Relaxed structures from a DFT study of interstitial C near the interface of Si4O5N2 on Si(001)

They can include metastable forms and reference structures, such as a clean host or a free molecule. Learned potentials proposed many of the starting structures, and made any amorphous part.

A periodic cell (CH6N22O54Si154, charge +2), relaxed in r2SCAN:
237
Lattice="11.5491 0 0 0 11.5491 0 -0.5436 -0.5228 28.8671" pbc="T T T"
O 10.955 7.283 0.145
O 0.398 11.311 0.316
O 3.32 11.241 0.355
Si 9.329 3.812 0.5
O 5.459 5.984 0.535
Si 10.295 11.396 0.495
Si 4.856 7.481 0.583
Si 4.982 11.229 0.602
Si 2.347 3.711 0.735
Si 5.238 3.2 0.756
Si 2.602 7.164 0.924
Si 9.491 7.466 0.951
Si 1.848 11.268 1.097
C 2.46 5.37 1.718
Si 9.569 1.782 1.785
O 5.74 8.065 1.8
Si 5.675 5.148 1.956
Si 9.544 9.568 1.957
Si 5.494 1.425 2.133
Si 1.867 1.837 2.212
Si 9.358 5.525 2.154
Si 1.813 9.155 2.307
Si 5.581 9.65 2.266
Si 1.423 6.245 2.884
Si 7.595 1.706 3.25
Si 3.752 5.444 3.3
Si 11.365 1.868 3.375
Si 7.626 9.656 3.413
Si 7.438 5.586 3.453
Si 11.321 9.417 3.504
Si 3.698 1.66 3.619
Si 3.679 9.485 3.653
Si 10.976 5.651 3.818
Si 7.491 3.617 4.74
Si 7.444 7.614 4.719
Si 7.581 -0.065 4.827
Si 3.583 7.44 4.781
Si 11.371 11.446 4.753
Si 11.343 3.634 4.931
Si 3.656 3.654 4.859
Si 11.153 7.632 5.032
Si 3.619 11.366 5.007
Si 5.55 7.486 6.147
Si 9.476 -0.112 6.189
Si 1.739 3.682 6.242
Si 5.604 3.662 6.184
Si 9.366 3.678 6.215
Si 1.663 7.524 6.202
Si 1.66 11.414 6.234
Si 5.631 11.385 6.196
Si 9.232 7.599 6.298
Si 5.552 9.445 7.525
Si 1.679 9.472 7.544
Si 5.578 1.744 7.561
Si 1.715 1.761 7.601
Si 9.437 1.765 7.598
Si 1.716 5.62 7.592
Si 5.611 5.595 7.552
Si 9.377 5.621 7.583
Si 9.364 9.539 7.598
Si 3.658 1.743 8.921
Si 7.487 1.744 8.931
Si 3.669 5.625 8.925
Si 11.327 5.627 8.943
Si 3.614 9.488 8.878
Si 7.45 9.494 8.943
Si 11.325 9.482 8.92
Si 11.358 1.77 8.962
Si 7.485 5.612 8.97
Si -0.191 -0.165 10.323
Si 3.636 -0.173 10.29
Si 7.458 -0.153 10.338
Si -0.188 3.685 10.3
Si 3.661 3.668 10.263
Si 7.487 3.661 10.279
Si -0.194 7.583 10.286
Si 3.638 7.591 10.262
Si 7.498 7.575 10.29
Si 9.412 3.633 11.611
Si 1.753 3.655 11.644
Si 5.571 3.676 11.637
Si 9.437 7.602 11.632
Si 5.557 7.659 11.622
Si 1.744 -0.173 11.698
Si 5.523 -0.154 11.691
Si 9.423 -0.161 11.672
Si 1.729 7.559 11.666
Si 9.463 5.605 12.836
Si 5.518 5.69 12.85
Si 5.538 1.765 13.037
Si 1.745 5.585 12.968
Si 1.735 1.753 13.067
Si 9.424 1.753 13.051
Si 1.791 9.462 13.091
Si 5.597 9.522 13.123
Si 9.429 9.493 13.074
Si 7.5 5.773 14.041
Si -0.23 5.435 14.244
Si 3.683 5.67 14.317
Si -0.2 1.705 14.44
Si 7.468 1.723 14.387
Si -0.17 9.425 14.403
Si 3.657 1.815 14.456
Si 3.7 9.46 14.541
Si 7.544 9.628 14.521
Si 7.318 3.859 15.286
Si -0.132 7.362 15.519
Si 7.52 7.547 15.588
Si -0.185 -0.231 15.818
Si 3.736 -0.099 15.828
Si -0.268 3.613 15.829
Si 3.606 3.81 15.759
Si 3.729 7.471 15.878
Si 7.627 -0.011 16.063
Si 9.065 3.859 16.744
Si 5.622 4.445 16.813
Si 9.482 7.083 16.77
Si 1.677 6.88 16.927
Si 1.749 0.18 17.033
H 1.725 1.679 17.028
Si 5.777 6.799 16.956
Si 1.696 4.373 17.07
Si 5.591 -0.037 17.318
N 9.289 5.427 17.402
Si 9.691 -0.026 17.5
O 8.312 2.756 17.77
O 1.37 7.855 18.217
O 5.377 10.11 18.204
N 5.671 1.345 18.434
O 6.056 3.955 18.352
N 9.779 7.632 18.403
O 1.978 3.703 18.547
O 6.289 6.979 18.507
O 9.489 10.234 18.463
O 10.246 1.126 18.562
Si 6.919 2.601 18.616
Si 9.711 6.004 18.939
Si 1.861 -0.052 19.368
O 11.145 5.438 19.442
Si 9.401 8.932 19.419
O 3.432 8.664 19.548
Si 4.443 9.938 19.549
N 3.578 -0.102 19.614
Si 1.823 8.375 19.676
Si 4.56 1.321 19.796
Si 7.148 7.063 19.884
N 1.062 1.483 19.963
Si 1.936 3.036 20.031
N 7.813 8.665 20.009
N 1.202 9.988 20.044
Si 10.885 1.318 20.066
O 7.434 2.329 20.117
N 8.496 5.92 20.116
N 3.503 2.53 20.565
O 1.376 7.099 20.662
O 7.581 -0.29 20.801
Si 0.463 5.702 20.797
O 10.392 9.01 20.755
O 5.429 9.709 20.809
O 10.624 -0.018 20.929
O 10.188 2.494 20.949
H 6.158 6.833 20.937
O 1.341 4.298 20.969
Si 7.035 9.756 21.058
Si 7.078 1.195 21.245
Si -0.082 10.178 21.174
N 5.393 1.17 21.349
Si 9.033 5.645 21.719
N 10.769 5.881 22.011
H 2.923 0.539 22.092
Si 3.903 1.629 22.068
O 8.646 4.163 22.235
Si 9.282 2.683 22.305
O 8.029 1.653 22.474
O 8.127 6.698 22.555
O 7.344 9.289 22.594
O 0.582 10.335 22.659
O 5.666 7.443 23.34
Si 7.255 7.831 23.29
O 3.97 2.071 23.642
O 10.181 2.514 23.639
H 1.383 4.841 23.655
Si 10.992 6.174 23.693
O 10.827 7.754 24.079
Si 1.047 10.887 24.132
H 7.132 4.381 24.297
N 0.902 5.478 24.276
O 3.246 8.109 24.328
O 2.554 -0.071 24.362
O 9.691 5.54 24.448
O 0.086 0.556 24.563
Si 4.732 7.534 24.652
Si 3.607 1.052 24.892
N 7.862 7.765 24.896
Si 10.573 1.69 24.967
N 7.147 4.962 25.124
N 0.911 9.503 25.129
O 4.621 6.046 25.34
Si 8.417 6.104 25.274
Si 10.938 8.779 25.334
O 4.945 0.297 25.413
O 9.82 9.94 25.419
Si 2.221 8.513 25.539
O 9.298 0.964 25.666
N 5.412 8.651 25.782
Si 1.373 5.566 25.925
O -0.325 2.713 26.045
Si 7.097 8.859 25.995
N 7.313 10.582 25.994
O 3.052 1.961 26.118
Si 5.767 5.162 26.105
O 1.838 7.088 26.224
Si 8.942 11.041 26.232
O 2.491 4.489 26.41
Si 5.979 -0.054 26.62
O 10.912 7.967 26.737
O 2.987 9.374 26.668
N 5.132 3.692 26.756
N -0.005 5.289 26.933
N 8.896 6.186 26.909
Si 3.439 3.299 26.971
Si 4.501 9.131 27.13
O 6.573 1.321 27.255
Si -0.359 3.663 27.345
O 6.324 6.072 27.345
Si 10.479 6.546 27.385
O 7.475 8.415 27.527
O 9.233 10.989 27.838
Si 6.117 2.761 27.867
Si 7.653 6.826 27.89
N 5.13 10.569 27.861
O 9.816 3.53 28.156
O 4.461 7.915 28.196
O 0.696 3.145 28.445
O 7.401 3.497 28.525
H 1.299 6.664 28.545
N 3.242 2.979 28.691

A periodic cell (CH6N22O54Si154, charge +2), relaxed in r2SCAN:
237
Lattice="11.5491 0 0 0 11.5491 0 -0.5436 -0.5228 28.8671" pbc="T T T"
Si 2.332 3.405 0.118
O 10.957 7.256 0.161
O 0.396 11.477 0.363
O 3.288 11.457 0.382
Si 10.293 11.463 0.51
Si 9.406 3.819 0.566
O 5.1 6.014 0.602
Si 4.938 11.277 0.635
Si 4.521 7.526 0.679
Si 5.277 3.298 0.758
Si 9.514 7.431 0.996
Si 2.222 7.492 1.097
Si 1.835 11.51 1.182
C 1.778 3.725 1.703
Si 9.538 1.791 1.866
O 5.517 8.071 1.854
Si 5.426 5.226 2.042
Si 9.556 9.578 1.958
Si 5.468 1.495 2.138
Si 9.385 5.513 2.24
Si 1.711 5.453 2.339
Si 5.505 9.661 2.304
Si 1.799 9.462 2.385
Si 1.737 2.039 2.456
Si 7.554 1.732 3.293
Si 7.374 5.601 3.412
Si 7.605 9.653 3.387
Si 11.32 9.471 3.539
Si 11.251 1.821 3.552
Si 3.68 5.587 3.621
Si 11.297 5.599 3.604
Si 3.71 1.738 3.69
Si 3.662 9.575 3.762
Si 7.481 7.613 4.716
Si 7.563 -0.073 4.837
Si 7.476 3.664 4.764
Si 3.687 7.553 4.943
Si 11.307 7.551 4.906
Si 11.321 11.414 4.873
Si 3.689 3.696 4.988
Si 11.313 3.696 4.963
Si 3.636 11.452 5.085
Si 9.361 3.705 6.24
Si 1.714 7.549 6.235
Si 5.641 7.57 6.221
Si 9.356 7.564 6.196
Si 1.657 -0.111 6.292
Si 1.72 3.685 6.285
Si 5.644 3.669 6.265
Si 5.653 11.42 6.257
Si 9.428 11.433 6.252
Si 5.612 1.765 7.63
Si 9.421 1.789 7.621
Si 1.72 5.636 7.612
Si 5.622 5.638 7.58
Si 9.388 5.645 7.583
Si 1.699 9.486 7.58
Si 5.606 9.491 7.593
Si 9.399 9.486 7.576
Si 1.71 1.783 7.652
Si 3.677 5.636 8.938
Si 3.639 9.499 8.904
Si 11.336 9.492 8.93
Si 3.666 1.752 8.951
Si 7.513 1.752 8.989
Si 11.345 1.779 8.986
Si 7.506 5.637 8.98
Si 11.331 5.639 8.951
Si 7.508 9.494 8.966
Si -0.187 -0.159 10.334
Si 3.649 -0.163 10.311
Si -0.19 3.701 10.31
Si 3.667 3.684 10.278
Si 7.498 3.689 10.298
Si -0.189 7.59 10.289
Si 3.642 7.596 10.271
Si 7.504 7.581 10.311
Si 7.499 -0.156 10.362
Si 9.422 3.644 11.627
Si 1.756 3.66 11.65
Si 5.579 3.688 11.648
Si 9.447 7.605 11.637
Si 5.56 7.66 11.63
Si 1.749 -0.171 11.704
Si 5.547 -0.159 11.696
Si 9.445 -0.158 11.697
Si 1.733 7.56 11.666
Si 9.468 5.615 12.846
Si 5.513 5.698 12.859
Si 5.548 1.768 13.035
Si 1.744 5.592 12.967
Si 1.737 1.756 13.066
Si 9.433 1.759 13.058
Si 1.796 9.457 13.085
Si 5.599 9.52 13.126
Si 9.437 9.488 13.077
Si 7.502 5.78 14.048
Si -0.224 5.435 14.252
Si 3.678 5.676 14.324
Si -0.193 1.702 14.444
Si 7.476 1.723 14.387
Si -0.163 9.41 14.397
Si 3.659 1.81 14.452
Si 3.699 9.452 14.538
Si 7.549 9.616 14.516
Si 7.314 3.861 15.277
Si -0.13 7.359 15.526
Si 7.519 7.548 15.598
Si 3.6 3.807 15.75
Si -0.185 -0.251 15.794
Si 3.722 -0.111 15.817
Si -0.264 3.611 15.824
Si 3.725 7.475 15.887
Si 7.622 -0.027 16.041
Si 9.067 3.858 16.736
Si 5.617 4.445 16.8
Si 9.483 7.077 16.783
Si 1.672 6.889 16.942
Si 1.735 0.159 17.028
H 1.709 1.658 17.026
Si 5.775 6.797 16.966
Si 1.694 4.379 17.065
Si 5.585 -0.064 17.291
N 9.288 5.42 17.407
Si 9.684 -0.062 17.463
O 8.307 2.742 17.738
O 1.353 7.864 18.228
O 5.383 10.094 18.196
O 6.052 3.947 18.334
N 5.653 1.34 18.372
N 9.781 7.621 18.413
O 9.469 10.216 18.444
O 10.26 1.107 18.484
O 1.974 3.701 18.532
O 6.287 6.948 18.518
Si 6.907 2.584 18.573
Si 9.713 5.992 18.949
Si 1.848 -0.068 19.365
O 11.153 5.432 19.438
Si 9.389 8.925 19.422
O 3.421 8.657 19.541
Si 4.441 9.924 19.54
N 3.569 -0.119 19.57
Si 4.548 1.307 19.733
Si 1.814 8.373 19.692
N 1.052 1.479 19.933
Si 7.147 7.036 19.898
Si 10.873 1.322 19.994
Si 1.933 3.026 20.012
N 7.804 8.639 20.008
O 7.42 2.293 20.065
N 8.502 5.903 20.128
N 1.198 9.987 20.081
N 3.503 2.512 20.52
O 1.38 7.088 20.667
O 7.581 -0.327 20.771
O 10.128 2.516 20.803
Si 0.469 5.689 20.797
O 10.373 9.028 20.759
O 5.422 9.687 20.803
O 10.597 -0.001 20.872
O 1.347 4.283 20.958
H 6.159 6.804 20.951
Si 7.029 9.728 21.06
Si 7.059 1.158 21.188
Si -0.113 10.205 21.184
N 5.381 1.118 21.269
Si 9.046 5.638 21.735
H 2.892 0.526 22.036
Si 3.907 1.582 22.006
N 10.784 5.872 22.013
Si 9.261 2.649 22.193
O 8.666 4.147 22.238
O 7.99 1.65 22.41
O 8.141 6.693 22.57
O 7.357 9.274 22.596
O 0.487 10.413 22.689
Si 7.276 7.826 23.322
O 10.234 2.318 23.426
O 5.685 7.458 23.375
O 4.062 1.983 23.573
H 1.4 4.838 23.669
Si 11.021 6.178 23.694
O 10.838 7.76 24.055
Si 1.018 10.903 24.168
O 2.552 -0.099 24.301
H 7.171 4.394 24.288
N 0.928 5.487 24.285
O 3.268 8.096 24.347
O 9.73 5.542 24.456
O 0.114 0.581 24.72
Si 4.748 7.518 24.69
Si 3.651 0.981 24.818
Si 10.455 1.642 24.866
N 7.883 7.753 24.93
N 7.197 4.972 25.117
N 0.91 9.489 25.125
O 4.671 6.017 25.345
Si 8.463 6.096 25.297
Si 10.944 8.748 25.342
O 4.944 0.21 25.414
O 9.183 0.877 25.515
Si 2.232 8.516 25.545
O 9.82 9.896 25.466
O 10.743 2.888 25.847
Si 1.428 5.56 25.933
N 5.409 8.59 25.867
O 3.097 1.973 25.961
Si 5.832 5.156 26.11
Si 7.093 8.807 26.059
N 7.294 10.522 26.057
O 1.864 7.087 26.235
Si 8.917 11.006 26.237
O 2.601 4.501 26.318
Si 5.95 -0.112 26.661
N 5.245 3.651 26.691
O 10.935 7.893 26.716
O 2.985 9.407 26.656
Si 3.563 3.283 26.79
N 8.933 6.122 26.938
N 0.081 5.231 26.988
Si -0.394 3.594 27.214
Si 4.463 9.087 27.195
O 6.517 1.265 27.303
O 6.346 6.004 27.412
Si 10.522 6.489 27.417
O 7.507 8.351 27.571
O 0.881 2.683 27.698
O 9.258 -0.477 27.835
Si 6.206 2.759 27.875
Si 7.684 6.761 27.939
N 5.102 10.53 27.91
O 4.317 7.884 28.252
O 7.607 3.405 28.378
O 10.128 3.495 28.443
N 3.361 2.88 28.488
H 1.2 7.19 28.588

A periodic cell (CH6N22O54Si154, charge +2), relaxed in r2SCAN:
237
Lattice="11.5491 0 0 0 11.5491 0 -0.5436 -0.5228 28.8671" pbc="T T T"
O 10.921 7.373 0.114
O 3.299 11.343 0.326
O 0.412 11.367 0.321
Si 9.305 3.853 0.545
Si 10.304 11.431 0.488
Si 2.211 3.412 0.609
O 4.869 6.073 0.59
Si 4.552 7.653 0.552
Si 2.265 8.222 0.593
Si 4.961 11.284 0.589
Si 5.198 3.3 0.798
Si 9.485 7.477 0.97
Si 1.853 11.397 1.115
C 1.752 6.671 1.223
Si 9.559 1.799 1.795
O 5.462 8.085 1.825
Si 9.547 9.595 1.948
Si 5.392 5.284 1.98
Si 5.501 1.482 2.124
Si 1.738 5.272 2.24
Si 9.364 5.536 2.192
Si 1.837 1.818 2.313
Si 5.531 9.683 2.269
Si 1.823 9.531 2.494
Si 7.59 1.723 3.259
Si 11.317 1.845 3.428
Si 7.355 5.621 3.367
Si 7.612 9.652 3.376
Si 11.282 5.52 3.539
Si 11.3 9.454 3.526
Si 3.712 5.545 3.6
Si 3.733 1.716 3.65
Si 3.734 9.578 3.773
Si 7.479 3.665 4.708
Si 7.478 7.607 4.688
Si 7.573 -0.067 4.814
Si 11.341 7.5 4.845
Si 11.351 11.438 4.811
Si 11.347 3.651 4.926
Si 3.675 7.522 4.909
Si 3.699 3.661 4.968
Si 3.64 11.454 5.089
Si 9.377 7.533 6.144
Si 9.455 -0.11 6.205
Si 5.665 3.671 6.239
Si 9.367 3.695 6.188
Si 1.717 7.534 6.217
Si 5.642 7.55 6.194
Si 5.664 11.426 6.239
Si 1.657 -0.114 6.274
Si 1.733 3.672 6.272
Si 9.425 9.474 7.521
Si 1.713 1.772 7.642
Si 5.623 1.766 7.613
Si 9.433 1.784 7.59
Si 1.731 5.624 7.6
Si 5.637 5.626 7.566
Si 9.402 5.63 7.551
Si 1.698 9.476 7.559
Si 5.605 9.479 7.562
Si 3.674 1.752 8.937
Si 3.689 5.632 8.93
Si 11.338 5.632 8.938
Si 3.642 9.493 8.885
Si 7.525 9.484 8.923
Si 11.34 9.484 8.914
Si 7.527 1.757 8.969
Si 11.347 1.778 8.974
Si 7.524 5.63 8.965
Si -0.189 -0.164 10.322
Si 3.653 -0.169 10.296
Si 7.51 -0.167 10.334
Si -0.189 3.696 10.305
Si 3.675 3.678 10.272
Si 7.511 3.683 10.29
Si -0.187 7.586 10.282
Si 3.65 7.594 10.266
Si 7.518 7.58 10.293
Si 9.427 3.644 11.629
Si 1.761 3.659 11.643
Si 5.588 3.685 11.64
Si 9.453 7.607 11.637
Si 5.573 7.659 11.621
Si 1.753 -0.172 11.694
Si 5.555 -0.162 11.677
Si 9.445 -0.158 11.691
Si 1.738 7.561 11.662
Si 9.469 5.615 12.847
Si 5.524 5.695 12.856
Si 5.555 1.76 13.026
Si 1.745 5.589 12.966
Si 1.738 1.754 13.062
Si 9.434 1.757 13.061
Si 1.796 9.462 13.085
Si 5.606 9.522 13.12
Si 9.438 9.492 13.081
Si 7.506 5.776 14.05
Si -0.223 5.436 14.252
Si 3.683 5.674 14.316
Si -0.191 1.705 14.445
Si 7.474 1.721 14.389
Si 3.665 1.811 14.444
Si -0.16 9.419 14.403
Si 3.704 9.459 14.536
Si 7.548 9.625 14.522
Si 7.316 3.857 15.287
Si -0.13 7.362 15.525
Si 7.519 7.55 15.594
Si 3.603 3.807 15.749
Si -0.186 -0.24 15.811
Si 3.73 -0.101 15.822
Si -0.269 3.61 15.834
Si 3.725 7.474 15.878
Si 7.619 -0.017 16.061
Si 9.06 3.854 16.749
Si 5.616 4.442 16.807
Si 9.481 7.082 16.776
Si 1.675 6.879 16.934
Si 1.744 0.172 17.031
H 1.72 1.67 17.032
Si 5.771 6.797 16.955
Si 1.696 4.371 17.069
Si 5.58 -0.046 17.317
N 9.283 5.425 17.402
Si 9.681 -0.045 17.483
O 8.3 2.754 17.775
O 1.356 7.848 18.226
O 5.362 10.102 18.205
O 6.04 3.949 18.348
N 5.653 1.338 18.43
N 9.772 7.627 18.412
O 10.244 1.114 18.529
O 1.977 3.701 18.544
O 6.276 6.967 18.509
O 9.471 10.226 18.459
Si 6.902 2.594 18.612
Si 9.701 5.997 18.942
Si 1.846 -0.06 19.368
O 11.135 5.429 19.442
Si 9.386 8.928 19.423
Si 4.426 9.928 19.55
N 3.562 -0.112 19.613
O 3.412 8.657 19.552
Si 1.803 8.369 19.686
Si 4.543 1.311 19.793
Si 7.135 7.05 19.886
Si 10.87 1.318 20.035
N 1.047 1.48 19.951
Si 1.925 3.03 20.026
N 7.798 8.652 20.011
O 7.407 2.316 20.113
N 8.482 5.908 20.116
N 1.185 9.985 20.056
N 3.489 2.521 20.562
O 1.355 7.092 20.671
O 7.558 -0.309 20.797
Si 0.448 5.69 20.8
O 10.37 9.019 20.763
O 5.41 9.692 20.81
O 10.603 -0.009 20.912
O 10.147 2.502 20.882
H 6.146 6.819 20.939
O 1.33 4.288 20.967
Si 7.014 9.738 21.06
Si 7.052 1.176 21.237
Si -0.105 10.189 21.179
N 5.37 1.152 21.347
Si 9.017 5.627 21.718
N 10.752 5.854 22.013
H 2.896 0.534 22.09
Si 3.882 1.619 22.065
O 8.627 4.146 22.234
Si 9.26 2.663 22.254
O 8.01 1.637 22.457
O 8.113 6.677 22.56
O 7.319 9.267 22.597
O 0.542 10.368 22.671
Si 7.241 7.809 23.296
O 5.656 7.403 23.351
O 10.202 2.442 23.542
O 3.948 2.063 23.638
H 1.349 4.849 23.695
Si 10.966 6.178 23.69
O 10.793 7.774 23.999
Si 1.035 10.887 24.149
H 7.045 4.418 24.319
N 0.869 5.497 24.306
O 3.233 8.084 24.33
O 2.55 -0.089 24.365
O 9.676 5.551 24.473
O 0.097 0.559 24.632
Si 4.724 7.527 24.663
Si 3.6 1.04 24.889
Si 10.526 1.678 24.919
N 7.853 7.756 24.903
N 0.897 9.478 25.118
N 7.111 4.963 25.169
Si 8.392 6.094 25.298
Si 10.912 8.762 25.28
O 4.952 0.302 25.398
O 4.613 6.065 25.402
O 9.808 9.933 25.402
Si 2.21 8.494 25.539
O 9.25 0.948 25.606
N 5.405 8.68 25.752
O 11.046 2.801 25.953
Si 1.355 5.559 25.956
Si 7.088 8.856 25.997
N 7.306 10.579 26.017
O 3.039 1.936 26.122
Si 5.74 5.163 26.171
Si 8.935 11.036 26.219
O 1.85 7.074 26.255
O 2.468 4.46 26.386
Si 5.969 -0.043 26.623
O 10.878 7.895 26.642
O 2.98 9.371 26.658
N 5.094 3.685 26.787
N 8.86 6.154 26.935
Si 3.406 3.28 26.972
N 0.012 5.265 27.009
Si 4.502 9.152 27.108
O 6.528 1.327 27.291
Si -0.401 3.628 27.322
Si 10.45 6.52 27.383
O 6.293 6.001 27.466
O 7.446 8.388 27.523
O 9.264 11.011 27.82
Si 6.087 2.771 27.906
Si 7.623 6.808 27.929
N 5.108 10.589 27.853
O 4.547 7.919 28.148
O 0.674 2.814 28.222
O 9.867 3.601 28.276
H 1.131 8.289 28.253
O 7.412 3.474 28.505
N 3.182 2.939 28.701

A periodic cell (CH6N22O54Si154, charge +3, net moment 1 μB), relaxed in r2SCAN:
237
Lattice="11.5491 0 0 0 11.5491 0 -0.5436 -0.5228 28.8671" pbc="T T T"
Si 2.115 4.205 0.092
O 10.946 7.287 0.11
O 0.374 11.422 0.324
O 3.271 11.398 0.336
Si 9.354 3.793 0.531
Si 10.275 11.413 0.518
O 5.105 6.05 0.578
Si 4.592 7.585 0.581
Si 4.926 11.285 0.588
Si 5.08 3.322 0.698
Si 2.264 7.687 0.695
C 1.931 5.887 0.875
Si 9.501 7.435 0.95
Si 1.82 11.418 1.125
O 1.754 3.489 1.69
Si 9.503 1.766 1.841
O 5.479 8.077 1.857
Si 5.396 5.224 1.994
Si 9.538 9.55 1.962
Si 5.41 1.519 2.081
Si 9.341 5.496 2.182
Si 1.784 9.383 2.323
Si 5.492 9.675 2.28
Si 1.732 1.865 2.418
Si 1.662 5.156 2.496
Si 7.506 1.726 3.25
Si 7.341 5.575 3.38
Si 7.584 9.635 3.374
Si 11.232 1.792 3.514
Si 11.32 9.41 3.506
Si 3.688 5.521 3.625
Si 11.197 5.486 3.618
Si 3.682 1.722 3.665
Si 3.634 9.542 3.714
Si 7.452 3.639 4.743
Si 7.454 7.587 4.688
Si 7.53 -0.081 4.807
Si 11.314 11.368 4.838
Si 3.655 7.519 4.909
Si 11.309 7.492 4.874
Si 3.69 3.642 5.012
Si 11.276 3.614 4.998
Si 3.595 11.41 5.052
Si 9.315 3.659 6.246
Si 1.699 7.513 6.222
Si 5.612 7.538 6.193
Si 9.34 7.521 6.157
Si 5.617 11.399 6.223
Si 9.407 11.41 6.212
Si 5.639 3.644 6.272
Si 1.705 3.655 6.288
Si 1.634 11.412 6.279
Si 9.386 9.457 7.536
Si 1.694 1.749 7.65
Si 5.601 1.728 7.622
Si 9.399 1.745 7.616
Si 1.711 5.608 7.611
Si 5.616 5.616 7.576
Si 9.374 5.618 7.569
Si 1.683 9.454 7.566
Si 5.588 9.463 7.564
Si 3.653 1.73 8.945
Si 3.669 5.621 8.936
Si 11.315 5.622 8.942
Si 3.628 9.48 8.891
Si 7.493 9.473 8.936
Si 11.315 9.474 8.91
Si 7.494 1.718 8.985
Si 11.325 1.757 8.978
Si 7.495 5.624 8.975
Si 3.641 -0.186 10.306
Si 11.35 -0.181 10.322
Si 3.661 3.665 10.271
Si 7.495 3.666 10.281
Si 11.35 3.682 10.299
Si 3.639 7.581 10.271
Si 7.503 7.569 10.301
Si 11.351 7.576 10.28
Si 7.495 -0.187 10.352
Si 9.412 3.63 11.619
Si 1.744 3.652 11.643
Si 5.577 3.672 11.638
Si 9.44 7.605 11.637
Si 5.562 7.652 11.631
Si 1.736 -0.18 11.699
Si 5.543 -0.176 11.69
Si 9.436 -0.17 11.691
Si 1.723 7.564 11.664
Si 9.469 5.605 12.829
Si 5.513 5.68 12.848
Si 9.435 1.748 13.05
Si 5.55 1.755 13.025
Si 1.748 5.589 12.954
Si 1.738 1.749 13.059
Si 1.792 9.459 13.094
Si 5.599 9.513 13.127
Si 9.439 9.488 13.082
Si 7.507 5.77 14.045
Si -0.227 5.44 14.244
Si 3.679 5.67 14.32
Si -0.196 1.705 14.445
Si 7.48 1.713 14.39
Si 3.66 1.809 14.448
Si -0.171 9.43 14.42
Si 3.701 9.461 14.543
Si 7.551 9.625 14.524
Si 7.306 3.851 15.273
Si -0.116 7.362 15.516
Si 7.518 7.547 15.578
Si 3.61 3.802 15.748
Si -0.175 -0.224 15.823
Si 3.739 -0.1 15.826
Si -0.25 3.62 15.813
Si 3.734 7.475 15.872
Si 7.636 -0.017 16.06
Si 9.068 3.858 16.736
Si 5.626 4.445 16.816
Si 9.486 7.08 16.769
Si 1.684 6.884 16.933
Si 1.756 0.187 17.041
H 1.723 1.685 17.021
Si 5.778 6.803 16.957
Si 1.705 4.375 17.074
Si 5.599 -0.039 17.316
N 9.288 5.424 17.385
Si 9.704 -0.016 17.522
O 8.318 2.756 17.75
O 1.375 7.871 18.207
O 5.386 10.108 18.194
O 6.071 3.957 18.346
N 5.681 1.351 18.414
N 9.775 7.627 18.395
O 1.984 3.694 18.537
O 6.289 6.984 18.499
O 9.503 10.229 18.455
O 10.242 1.14 18.58
Si 6.931 2.599 18.613
Si 9.702 5.998 18.936
Si 1.868 -0.05 19.378
O 11.144 5.431 19.414
Si 9.404 8.928 19.418
O 3.439 8.666 19.538
Si 4.451 9.939 19.545
N 3.589 -0.099 19.595
Si 1.83 8.379 19.674
Si 4.572 1.325 19.779
Si 7.141 7.066 19.886
N 1.066 1.482 19.967
Si 1.942 3.036 20.029
N 7.815 8.666 20.002
N 1.209 9.99 20.042
Si 10.89 1.323 20.091
O 7.463 2.324 20.102
N 8.479 5.909 20.101
N 3.514 2.532 20.545
O 1.375 7.095 20.641
O 10.401 9.001 20.742
O 7.597 -0.287 20.786
Si 0.455 5.703 20.778
O 5.439 9.717 20.801
O 10.62 -0.029 20.921
H 6.143 6.839 20.928
O 10.212 2.49 20.995
O 1.336 4.298 20.952
Si 7.045 9.763 21.055
Si 7.1 1.198 21.239
Si -0.081 10.172 21.172
N 5.413 1.177 21.32
Si 9.018 5.646 21.71
Si 3.922 1.625 22.044
N 10.749 5.898 21.971
H 2.945 0.534 22.062
O 8.644 4.165 22.24
Si 9.293 2.691 22.347
O 8.041 1.653 22.477
O 8.117 6.715 22.53
O 7.36 9.304 22.588
O 0.579 10.334 22.65
O 5.674 7.468 23.335
Si 7.263 7.848 23.291
O 4.003 2.057 23.611
H 1.28 4.793 23.605
Si 10.974 6.222 23.647
O 10.172 2.545 23.7
O 10.822 7.806 24.012
Si 1.046 10.891 24.121
N 0.881 5.509 24.198
O 2.563 -0.088 24.315
H 7.093 4.445 24.254
O 3.259 8.149 24.306
O 9.688 5.587 24.424
O 0.093 0.569 24.547
Si 4.737 7.566 24.646
Si 3.629 1.019 24.842
N 7.875 7.785 24.894
Si 10.591 1.692 25.01
N 7.139 4.998 25.099
N 0.906 9.515 25.124
O 4.626 6.083 25.345
Si 8.416 6.12 25.269
Si 10.925 8.793 25.302
O 4.955 0.268 25.381
O 9.819 9.963 25.425
Si 2.222 8.524 25.515
O 9.31 0.975 25.704
Si 1.348 5.575 25.843
N 5.417 8.674 25.78
O 3.062 1.944 26.044
Si 7.101 8.868 26.003
N 7.311 10.592 26.019
O -0.27 2.659 26.128
Si 5.771 5.188 26.097
O 1.83 7.081 26.147
O 2.473 4.472 26.258
Si 8.938 11.05 26.255
Si 5.957 -0.056 26.627
N 5.144 3.697 26.695
O 10.879 7.936 26.671
O 2.979 9.347 26.678
Si 3.458 3.312 26.825
N -0.002 5.281 26.889
N 8.879 6.15 26.909
Si 4.5 9.13 27.136
O 6.494 1.324 27.288
Si -0.195 3.642 27.413
O 6.314 6.018 27.398
Si 10.469 6.526 27.355
O 7.478 8.392 27.523
Si 6.098 2.792 27.87
Si 7.641 6.804 27.901
N 5.095 10.584 27.863
O 9.207 10.99 27.864
O 4.54 7.928 28.203
H 1.261 7.749 28.296
O 7.492 3.423 28.434
O 10.084 3.432 28.402
N 3.108 3.064 28.529
